Calculations on trigonal K1 Nb2 O9 Rb2 Ta1 in No. 156 with GGA-PBEsol yield a mean electron effective mass of 0.65 m_e.

With r2SCAN+D3(BJ), we obtain for a sheet of ThOHCl in R-3m (2 layers) (remark: doubtful) a mean electron effective mass of 3.38 m_e.

With MS2, we obtain for monoclinic Ge3 Mg2 O8 in No. 12 a mean electron effective mass of 0.32 m_e.

Calculations on tetragonal Ba4 F10 Sn1 in No. 87 with vdW-DF-cx yield a mean electron effective mass of 1.18 m_e.

With TASK, we obtain for orthorhombic Ni1 Pt3 S4 in No. 69 (remark: doubtful: the gap is so narrow that the bands may be inverted) a mean electron effective mass of 0.69 m_e.

With r²SCAN, we obtain for orthorhombic Cd1 S3 Te1 Zn3 in No. 44 a mean electron effective mass of 0.17 m_e.

With HSE06+D3, we obtain for trigonal Hf2 S3 Se3 Zr1 in No. 157 a mean electron effective mass of 0.56 m_e.

Calculations on monoclinic Cs8 S2 Se1 Te1 in No. 12 with mBEEF yield a mean electron effective mass of 0.37 m_e.